Formula	System	Method	Remark	Mean cation Bader charge in cation layer 1 (counted from the face with the higher vacuum level) [e]	Mean cation Bader charge in cation layer 2 (counted from the face with the higher vacuum level) [e]	Mean cation Bader charge in cation layer 3 (counted from the face with the higher vacuum level) [e]	Mean cation Bader charge in cation layer 4 (counted from the face with the higher vacuum level) [e]	Mean cation Bader charge in cation layer 5 (counted from the face with the higher vacuum level) [e]	Mean cation Bader charge in cation layer 6 (counted from the face with the higher vacuum level) [e]
vacuum-separated HfO2 (100) slab containing 8 cation planes and constructed from the tetragonal structure (space group P42/nmc)	3 oxygen per 37 Å² of each face exchanged for 2 fluorine apiece, indices for lattice parameters 3.6, 3.6 and 5.2 Å	r2SCAN+rVV10	not checked against measurements; it may have no barrier to the lower form; only metastable	2.74	2.69	2.67	2.67	2.68	2.68